Simulation summary

* interstitial H near the SiO$_{2}$/GaN(1$\bar{1}$00) interface, distance 1.3 Å into GaN from interface 2, bonding: 1 N at q = +1, 3 Ga at q = -1: HSE06 hybrid DFT (remark: one site in one model) total spin magnetisation in charge state +1 0.00 μB, nearest-neighbor distance of the H atom, to N, charge state +1 1.004 angstrom, IAO atomic charge of H for the defect in charge state +1 0.27 e
* (10$\bar{1}$0)-oriented β-Si$_{3}$N$_{4}$ with surface concentrations of 4.5 × 10¹⁴ NH$_{2}$/cm² and 4.5 × 10¹⁴ NH/cm², Si atom (bonded to 2 H and 2 Cl, and to 2 N of the surface) of intact adsorbed SiH2Cl2, adsorbed at an areal density of 0.76/nm²: r2SCAN on r2SCAN+rVV10 geometries ground-state QTAIM charge of Si 2.80 e, Bader charge of Si with the core hole (hole charge included) 2.08 e, increase in the adsorbate's Bader electron population with the core hole (an overestimate of the charge transfer) 0.46